First-principles data

Task: estimate the one-shot HSE06 on r2SCAN+rVV10 orbitals and geometries result for an isolated slab with 6 metal-atom layers built from bulk P21/c HfO2 in the (001) orientation (2×1 cell, bare, doped with 2 Gd for Hf and 1 O vacancy per 53 Å² cell, dopants in the outermost cation layer) (remark: not checked against measurements; includes a lasting rearrangement of the host).
Answer: E_sol (from bixbyite Gd2O3, releasing m-HfO2) -0.242 eV per Gd

Q: What does r²SCAN give for substitutional O on the N site in YAl3N4 (Cm) (ordered alloy, Wyckoff position 2a, neighbors: 2 Al + 2 Y, mean distance 1.99 Å)?
A: The Bader charge on O for defect charge state q = +1 is -1.63 e.

Q: What does HSE06-D3(BJ)//r2SCAN+rVV10 give for the reaction La* + 3 Cl* + 2 Hhfac(g) → La vacancy + LaCl(hfac)2(g) + 2 HCl(g) at a top La atom (originally bonded to 8 Cl) on (10-10) surface of LaCl3 (1.96 nm^2 surface supercell) (remark: r2SCAN+rVV10 missed its lab check on which materials etch)?
A: The overall reaction energy per atom removed is 4.12 eV.

Q: What does RPBE on rescaled rev-vdW-DF2 geometries give for the Al-terminated NiAl(100) surface with one Al atom at 2.9 Å depth replaced by O (O displaced from the lattice site after relaxation) (remark: the same calculation in rev-vdW-DF2 missed its lab check on pure metals; the clean slab may be magnetic; run without spin, though it may be magnetic; metastable, as a structure with a displaced host atom lies lower)?
A: The formation energy of substitutional O on the Al site relative to H2O(g) − H2(g) and Al(s) is 2.69 eV.

Task: estimate the HSE06 on r2SCAN geometries result for a Zn atom (bonded to 4 O; 3.74 Å from the defect) at interstitial H (charge -1; as H on metal; nearest metals In at 1.9 Å, In at 1.9 Å, Zn at 2.9 Å, Ga at 3.1 Å and Zn at 3.7 Å) in a-InGaZnO4 cooled at a rate of 270 × 10¹² K/s (remark: such values missed their lab check; a learned potential made the glass; usually not the lowest form at this charge).
Answer: ⁶⁷Zn C_Q -34.5 MHz

Task: estimate the optB88-vdW//r2SCAN+rVV10 result for the reaction EtOH → OEt* + H* (by O-H scission; EtOH = ethanol) on amorphous HfO2 with 6.7 OH per nm² (1.19 nm² cell) (remark: r2SCAN+rVV10 missed its lab check on barriers; one patch of a glass that a learned potential made).
Answer: reaction barrier from the adsorbed state 0.60 eV and saddle-point energy relative to the isolated reactants -0.60 eV

Task: estimate the r2SCAN-D4//ωB97X-D3(BJ) result for the gas-phase dissociation GeCl4(NHMe2) → GeCl4 + HNMe2 (remark: not checked against measurements).
Answer: D_0 0.35 eV

Task: estimate the LDA result for Mn-doped Pbcn HfO2 (3.12 cat.% Mn) with compensating O vacancies on 1.56% of O sites (cell and ions relaxed to zero stress, single Hf31MnO63 SQS cell) (remark: not checked against measurements).
Answer: calculated bandgap (counting any defect levels) 0.8 eV

Q: What does transition-state theory on optB88-vdW//r2SCAN+rVV10 give for Si3H8 adsorbed on amorphous Al2O3 with 7.2×10¹⁴ OH/cm² (simulation cell cross-section 1.11 nm²) (remark: not checked against measurements; includes a surface proton's move; one patch of a glass that a learned potential made; the slab has a lower form)?
A: The Arrhenius activation energy for molecular desorption (250 °C) is 0.83 eV, the log10 of the rate coefficient for molecular desorption in s⁻¹ at 150 °C is 7.3, the log10 of the rate coefficient for molecular desorption in s⁻¹ at 250 °C is 9.3, the log10 of the rate coefficient for molecular desorption in s⁻¹ at 350 °C is 10.5 and the log10 of the rate coefficient for molecular desorption in s⁻¹ at 450 °C is 11.4.

Q: What does harmonic transition-state theory on RPBE//rev-vdW-DF2 give for SiBr3Cl* → SiBr2Cl* + Br* on the Si-terminated TaSi2(10-12) surface?
A: The log10 of the reverse rate constant in s⁻¹ at 300 °C, per site at unit coverages is 0.4 and the log10 of the reaction probability per incident gas molecule at 300 °C is -12.2.

Task: estimate the TASK result for the hydrogen interstitial (H_i) in the vicinity of the interface between HfO2/SiO2 and Si0.75Ge0.25(001) coherently strained to silicon (in Si0.75Ge0.25, 0.4 Å from the lower Si0.75Ge0.25(001)/SiO2 interface (no. 4), bonded to 2 Si for q = +1 and 1 Si for q = -1) (remark: one site in one model; a metastable level in HSE06; the same calculation in HSE06 missed its lab check).
Answer: defect transition level (+1/0) above EV of Si0.75Ge0.25 0.52 eV

Task: estimate the r2SCAN+rVV10 result for the reaction NH2* + aniline → NHPh* + NH3 (surface group's replacement) on β-phase Si3N4(10-10) at coverages of 4.5 NH2 nm⁻² and 4.5 NH nm⁻² (slab area 1.32 nm² per cell) (remark: not checked against measurements).
Answer: E(pre-reaction complex) − E(surface) − E(gas-phase reactant) -0.86 eV, energy of the separated products relative to the separated reactants -0.05 eV, overall reaction energy at the most favourable site found (isolated reactants → isolated products) -0.34 eV, pre-desorption reaction energy E_rxn (vs. separated reactants) -0.42 eV and E_des of the gas-phase product 0.37 eV

Task: estimate the ωB97M-V/SMD//B3LYP-D4 result for the aqueous cleavage of the Si-O bond of SiH(SiH3)2-OH (a cluster model of silicon) by H3PO4 (3 further explicit waters, etchant at 1 mol/L, direct path with no adduct) (remark: this method missed its lab check).
Answer: ΔG‡ component at 25 °C from the electronic energy in vacuum -50.1 kJ/mol, continuum solvation contribution to the Gibbs energy of activation at 25 °C 49.7 kJ/mol, zero-point energy contribution to the Gibbs free energy of activation at 25 °C 2.2 kJ/mol, thermal enthalpy term in the activation free energy at 25 °C -1.9 kJ/mol and −TΔS‡ at 25 °C 58.2 kJ/mol

Q: What does LDA give for polar orthorhombic (Pca21) ZrO2 with Si on 3.12% of the cation sites and uncompensated vacancies on 3.12% of the O sites (stress-free, one quasi-random Zr31SiO62 cell, single domain, axis 1 the long one and 3 along the polarization as counted from fluorite) (remark: not checked against measurements)?
A: The elastic modulus C11 is 378 GPa, the elastic modulus C22 is 379 GPa, the elastic modulus C33 is 336 GPa, the elastic modulus C23 is 132 GPa, the elastic modulus C13 is 127 GPa and the elastic modulus C12 is 164 GPa.

Q: What does HISS give for a Si dangling bond (three Si back bonds) near the interface of HfO2/SiO2/Si(001) (0.6 Å inside the Si from interface 1, where its top (001) surface meets SiO2) (remark: one site in one model; the same calculation in HSE06 failed its lab check)?
A: The effective U for charge state 0 is 1.10 eV.

Task: estimate the rev-vdW-DF2 result for the reaction 3 Pt(MeCp)(CH3)3(g) + SiHCl3(g) → Pt3Si(s) + 3 cyclo[C(CH2)CHCHCHCH](g) + 2 C2H4(g) + 5 CH4(g) + 3 HCl(g) (remark: this method missed its lab check, putting depositions too far uphill).
Answer: E_elec(products) − E_elec(reactants) -0.92 eV, reaction Gibbs energy at 200 °C with all gaseous species at partial pressures of 1 bar -7.12 eV, reaction Gibbs energy at 300 °C with all gaseous species at partial pressures of 1 bar -8.27 eV and reaction Gibbs energy at 400 °C with all gaseous species at partial pressures of 1 bar -9.40 eV